We ran HSE06 on S on the O site (site 2 of 2) in triclinic LiC$_2$HO$_2$ (space group P-1) (on 1 of 16 sublattice sites) (remark: doubtful: the cell isn't fully relaxed) and found that its theoretical widest gap in the density of states around E$_F$ is 3.025 eV and its theoretical energy of the lowest unoccupied state relative to the highest occupied state is 3.025 eV. When Br on the I site in tetragonal Ag$_2$BeI$_4$ (space group I-42m) (doped with 12.5% bromine) is calculated with DD-RSH-CAM, the theoretical widest gap in the density of states around E$_F$ is 4.606 eV and the theoretical energy of the lowest unoccupied state relative to the highest occupied state is 4.606 eV.